DFT results

According to DFT (r2SCAN), B diffusion along the coincidence interface of Mo(110) with Si-terminated 3C-SiC(111) (matched at 6:5 surface cells, rotated by 19.5°, SiC strained by 2.3% and 0.2%) (remark: this method missed its lab check; an idealized interface) has an energy of the substitutional B above the most stable state of B there of 0.69 eV.
According to HSE06 on r²SCAN geometries, an O atom (bonded to 1 In and 2 Ga; 3.31 Å from the defect) at interstitial H (charge -1; as a hydroxyl; nearest metals Ga at 2.5 Å, Ga at 2.5 Å, Ga at 2.6 Å, Ga at 2.6 Å and Ga at 2.9 Å) in amorphous In-Ga-O with In:Ga = 1:5 (remark: such values missed their lab check; a learned potential made the glass; metals trap two of the electrons, and in HSE06 such forms are almost never as stable as charge +1; includes a lasting rearrangement of the glass) has a quadrupole coupling C_Q of ¹⁷O of 5.35 MHz.
At the rev-vdW-DF2 level, the band of the O-C stretch of CH3 bonded to O (mixed with the Hf-O stretch of O bonded to C and Hf; the highest in wavenumber of 3 such; one mode per cell) at the reacting site before the step O-Hf(OMe)3* + H2S → O-Hf(OMe)2(SH)* + MeOH (earlier: Hf(OMe)4 monomer binds at O-H and loses OMe as MeOH) on α-cristobalite SiO2(101) with 4.9 single silanols per nm² (1.6 nm² cell) (remark: not checked against measurements) shows an infrared intensity (per cell, field normal to the surface) of 150 km/mol.
According to LC-ωPBE-D3(BJ)/SMD//B3LYP-D4, Ge–Si bond cleavage in GeH3-SiH3 (SiGe cluster model) by OH⁻ and N(CH3)4⁺ in aqueous solution (3 further explicit waters, etchant at 1 mol/L, its parts already together, direct path with no adduct) (remark: this method missed its lab check) has a Gibbs energy of the reactant complex relative to the separated reactants (25 °C) of 24.7 kJ/mol, a Gibbs energy of the first transition state relative to the separated reactants (Ge-O forms and Ge-Si breaks, 25 °C) of 116.3 kJ/mol, a Gibbs energy of the intermediate relative to the separated reactants (with the bond broken and a new group on the center, 25 °C) of 108.7 kJ/mol, a Gibbs energy of the second transition state relative to the separated reactants (H transfer, 25 °C) of 116.9 kJ/mol and a Gibbs energy of the product complex relative to the separated reactants (25 °C) of 20.9 kJ/mol.
According to HISS, interstitial O near the interface of amorphous HfO2 on amorphous InGa3Zn2O8 (2.5 Å into the amorphous HfO2 from interface 1, bonded to 2 Hf + 1 O at charge +2, bonded to 3 Hf + 1 Zn at charge -2) (remark: one site in one model; a metastable level in HSE06; includes a wider rearrangement of the stack; the defect moves or rebonds away from this site; the same calculation in HSE06 missed its lab check) has a transition level above valence band of amorphous InGa3Zn2O8 (-1/-2) of 2.47 eV.
At the optB88-vdW//rev-vdW-DF2 level, the MoSi2(110) surface step CH3CCH2(a) → CH2CCH2(a) + H(a) (tetragonal phase, Mo/Si-terminated) (remark: the same calculation in rev-vdW-DF2 missed its lab check) shows an activation barrier from the adsorbed reactant of 0.27 eV.
According to optB86b-vdW on r²SCAN geometries, zinc diffusing by the vacancy mechanism in Ni3Si (Pm-3m) (on Ni's site, paired with a vacancy of Ni) (remark: not checked against measurements) has a solute-vacancy binding energy (positive if they attract) of 0.15 eV.
At the rev-vdW-DF2//r²SCAN+rVV10 level, SiMe3(NMe2) adsorbed on fluorinated α-Al2O3(0001), with 5.1 terminal F and 5.1 bridging F per nm² (coverage 0.73 per nm², intact) (remark: not checked against measurements; a bond of the surface opens) shows an adsorption energy (negative if bound) of -1.35 eV.
At the r²SCAN on r²SCAN+rVV10 geometries level, the reaction Ca-O + NH3 → Ca-NH2 + H-O of one molecule with one Ca-O bond in CaMgSi2O6 (amorphous) (at one 2.44 Å bond picked as typical, with the attacked Ca bonded to 5 O, and the leaving O to 1 Si, 1 Mg and 2 Ca at angles of 90°, 95° and 123° to the bond) (remark: barely checked against measurements; a learned potential made the glass; other bonds change too; probably about 0.2 eV too low, to judge by coupled cluster on molecules; the search is unsure in glasses with a metal; a higher saddle may lie on the way) shows a transition-state energy (relative to the free gas and the empty glass) of 2.44 eV and an activation barrier (from the molecule's lowest state beside the bond) of 1.87 eV.
At the r²SCAN ΔSCF on r²SCAN+rVV10 geometries level, an S atom (bonded to O of the surface) of adsorbed atomic S on amorphous HfO2 surface with OH at an areal density of 6.7 nm⁻² (coverage 0.84 per nm²) (remark: its lab check passed, but had no case like this; one small patch, and a learned potential made the glass; a bond of the surface opens) shows a core-level S 2p3/2 binding energy (from the vacuum level of the adsorbate-free surface, calibrated to one measured line) of 167.25 eV.
At the r²SCAN+rVV10 level, the reaction N-H* + B(OiPr)3 → N-B(OiPr)2* + iPrOH (first ligand exchange) on NH2/NH-terminated β-Si3N4(0001) (6.0 and 6.0 nm⁻², respectively) (1.50 nm² cell) (remark: this method missed its lab check on barriers; a higher saddle may lie on the way) shows an activation barrier (from the adsorbed state) of 1.42 eV, a transition-state energy (relative to the separated reactants) of 0.62 eV, a reverse barrier (from the adsorbed products) of 1.16 eV and an overall barrier (largest rise from any state to a later one, desorption included) of 1.42 eV.
According to RPBE//rev-vdW-DF2, the reaction CH3N(CH3)CH2CH2* → N(CH3)2* + C2H4* on Al-terminated Ni2Al3(10-11) (remark: not checked against measurements) has a reaction energy (each species adsorbed separately) of -1.01 eV.
According to PBEsol on HSE06 geometries, a nickel-on-titanium substitution (Ni_Ti) in rutile (TiO2) (charge -2, spin 1, about D2h symmetry, nucleus: Ti with 6 O at 1.87 to 2.01 Å, 2.9 Å from the atom with the most spin, mean of 2 alike) (remark: not checked against measurements) has a quadrupole coupling eQVzz/h of ⁴⁷Ti of 19.4 MHz.
According to DFT (r2SCAN), the germanium-beryllium pair (Ge_Al–Be_Al) in AlN (in its lowest form at each charge) (remark: not checked against measurements) has a lowest principal value of the elastic dipole (positive if it expands the crystal) (charge +1, Fermi level at the valence band top) of -6.6 eV, a middle principal value of the elastic dipole (positive if it expands the crystal) (charge +1, Fermi level at the valence band top) of -6.2 eV and a highest principal value of the elastic dipole (positive if it expands the crystal) (charge +1, Fermi level at the valence band top) of 5.8 eV.
At the r²SCAN+rVV10 level, Pca2₁ Hf0.5Zr0.5O2 with 6.25% Ba on cation sites, compensated by vacancies on 3.12% of O sites (clamped to the polar phase's (111) plane at +2% biaxial strain, in its own lowest orientation, one quasi-random Hf15Zr15Ba2O62 cell) (remark: the best-oriented polar phase is strongly distorted) shows a mean Bader charge of Ba of 1.54 e, a mean Bader charge of Hf of 2.72 e, a mean Bader charge of Zr of 2.68 e and a mean Bader charge of O of -1.36 e.
At the r²SCAN-D4//ωB97X-D3(BJ) level, the gas-phase dissociative ionization e⁻ + ScCl2(NEt2) → ScCl(NEt2)⁺ + Cl + 2 e⁻ (remark: not checked against measurements) shows a thermochemical threshold energy at 0 K of 10.98 eV.
At the RPBE on r²SCAN geometries level, Mo on Sc's site in ScAl (Pm-3m) (remark: not checked against measurements) shows a solution energy (against bulk Mo and bulk Sc) of 1.61 eV.
According to rev-vdW-DF2, a bilayer of H-MoSTe (S-Mo-Te from the bottom) on H-MoSTe (Te-Mo-S from the bottom) in AbA CbC stacking (sites lettered from the bottom, anions in capitals) (remark: not checked against measurements) has a valence band maximum relative to the vacuum above of -3.785 eV and a conduction band minimum relative to the vacuum above of -3.616 eV.
At the hybrid DFT (HSE06) level, Mg on Ga's site with added H near the interface of SiO2 on the polar faces of GaN (3.5 Å into the GaN from interface 1, the Ga face, (0001), of GaN against SiO2) (remark: one site in one model; shallow levels aren't counted) shows a stable charge across the gap of GaN of 0.00 e.
According to HSE06 on r²SCAN geometries, an O atom (bonded to 4 In; 1.82 Å from the defect) at an O vacancy holding two H (charge +2; as one H on metal and a hydroxyl; the missing O was bonded to 3 In; nearest metals In at 2.2 Å, In at 2.3 Å, In at 2.4 Å, In at 3.2 Å and In at 3.2 Å) in a-In2O3 (remark: such values missed their lab check; a learned potential made the glass) has a quadrupole coupling C_Q of ¹⁷O of -3.22 MHz.
At the DFT (r2SCAN) level, an O atom (bonded to 4 In; 3.38 Å from the defect) (the higher in shift of 2 such) at interstitial H (charge +1; as a hydroxyl; nearest metals Zn at 2.4 Å, In at 2.6 Å, In at 2.7 Å, In at 3.0 Å and In at 3.1 Å) in amorphous In-Zn-O with In:Zn = 5:1 (remark: not checked against measurements; a learned potential made the glass; without the cell's charged background, about 0.2 eV higher per unit of positive charge; with the core hole its sign may differ) shows an initial-state O 1s binding-energy shift (relative to its element's mean in the defect-free film) of 0.52 eV and an initial-state O 1s binding-energy shift (relative to the same atom without the defect) of 0.43 eV.
According to RPBE, a single Mn adatom at a close-packed step of Ni(100) (remark: the same calculation in r2SCAN+rVV10 missed its lab check on metal adatoms) has an adsorption energy at the step's foot, from the free atom (negative if bound) of -3.576 eV.
At the DFT-PBEsol level, V_Pt at I4/mmm Pt2Si(110) surfaces terminated by Si (ideal cut, lowest-energy termination) (remark: the same calculation in r2SCAN missed its lab check on pure metals' adatoms; may not be converged with the cell's size) shows a migration barrier (across [-110]) of 1.30 eV and an activation energy of diffusion, formation plus migration (across [-110], stoichiometric crystal at 300 °C) of 1.88 eV.
At the hybrid DFT (HSE06) level, oxygen in an interstitial position (O_i) in Mg3CdTe4 (P-43m) (an ordered alloy) (remark: a lower state may be missing; this method missed its lab check on levels) shows a zero phonon line (electron capture at charge +1) of 2.59 eV, a relaxation energy (electron capture at charge +1) of 0.47 eV, a mean phonon energy (electron capture at charge +1) of 36 meV, a classical barrier to nonradiative capture (electron capture at charge +1) of 2.39 eV, an emission peak if radiative (electron capture at charge +1) of 2.12 eV and an emission width at 300 K (electron capture at charge +1) of 0.39 eV.